Simulation summary

Al₆PAs₅ [P3m1, #156], lattice parameters set to Ga₆PAs₅ values by HSE03 => calculated band-gap energy 2.16 eV
MgTaVO₂F₈ [Cm, #8] by r2SCAN+D3(BJ) => calculated band-gap energy 2.67 eV
Zr4Si2CN [P-3m1], -2.25% biaxial strain in the (0001) plane by MS0 => calculated band-gap energy 0.00 eV
TiAl₃ (titanium trialuminide) [Fmmm, #69] by DFT (LDA) => calculated band-gap energy 0.00 eV [experiment: TiAl3 (phase not stated): band gap = 0 eV (metallic, no gap)]
InAl₃AsSb₃ [Amm2, #38] by HISS+SOC => calculated band-gap energy 1.08 eV
Li₄OI₂ [I4/mmm, #139] by r2SCAN+D3(BJ)-ATM => calculated band-gap energy 4.93 eV
Pt₃Te₄Se₂ [R3, #146] by r2SCAN+D3(BJ) => calculated band-gap energy 0.00 eV
AlBNAs [R3m], -3% biaxial strain in the (11-20) plane by WC => calculated band-gap energy 0.00 eV
ZrGaTl2 [I4/mmm] by hybrid DFT (HSE06) => calculated band-gap energy 0.00 eV
SrPb3S4 [R-3m], +0.5% uniaxial strain along [1-100] by r2SCAN+rVV10 => calculated band-gap energy 1.16 eV
cadmium bromide CdBr₃ [C2, #5] by hybrid DFT (HSE06) => calculated band-gap energy 3.56 eV
rhodium antimonide Rh₂Sb [Fm3̄m, #225] by DFT (LDA) => calculated band-gap energy 0.00 eV
intermetallic Cs₂K₂BeBi₂ [R3m, #160] by WC => calculated band-gap energy 0.68 eV
intermetallic NiAu₄Li [P4/mmm, #123] by hybrid DFT (HSE06) => calculated band-gap energy 0.00 eV
scandium nickel fluoride ScNiF₆ [R3̄, #148], at 1.5 GPa by DFT-PBEsol => calculated band-gap energy 0.00 eV
Na2ZnSnTe4 [I-4] by GAM => calculated band-gap energy 1.09 eV
intermetallic Pt₅Cu [P4/mmm, #123] by hybrid DFT (HSE06) => calculated band-gap energy 0.00 eV
Li2InAlSeS3 [P1], -1.6% biaxial strain in the (001) plane by M08-HX => calculated band-gap energy 5.97 eV
intermetallic RuGa₃ [P4₂/mnm, #136] by hybrid DFT (HSE06) => calculated band-gap energy 0.83 eV
3R-tantalum disulfide [R3m, #160], [0001] axis strained uniaxially by -3% by HSE06+D3(BJ) => calculated band-gap energy 0.00 eV
intermetallic WPtCu [P6̄m2, #187], lattice parameters set to NbPtCu values by hybrid DFT (HSE06) => calculated band-gap energy 0.00 eV
intermetallic Ti₂WNi [Immm, #71] by hybrid DFT (HSE06) => calculated band-gap energy 0.00 eV
Bi2Te3-type In2Te3 [R-3m], +2.4% uniaxial strain along [0001] by r2SCAN+D3(BJ) => calculated band-gap energy 0.00 eV [experiment: unstrained In2Te3 (F-43m): band gap = 1.2 eV]
LiH₄WNS₄ [I4̄, #82] by HSE06+D3(BJ) => calculated band-gap energy 2.65 eV